At the GGA-PBEsol level, the band of the C-H stretch of CH3 bonded to N (the 4th highest in wavenumber of 4 such; one mode per cell) at the reacting site after the step Ti(NMe2)4 → Ti(NMe2)3* + NMe2* on bare Ru(0001) (1.0 nm² cell) (remark: such values missed their lab check in r2SCAN+rVV10; the product may have lower forms) shows a harmonic frequency of 2639 cm⁻¹. At the rev-vdW-DF2 level, the band of the rock of CH2 bonded to two C (mixed with the rock of CH3 bonded to C; one mode per cell) at the reacting site before the step O-H* + O-Ru(EtCp)* → (O)2Ru* + EtCpH (earlier: Ru(EtCp)(dmpd) binds at O-H and loses dmpd as Hdmpd; dmpd = 2,4-dimethylpentadienyl) on a-SiO2 surface at a coverage of 4.1 OH/nm² (1.5 nm² cell) (remark: such values missed their lab check in r2SCAN+rVV10; one small patch, and a learned potential made the glass) shows a harmonic frequency of 768 cm⁻¹.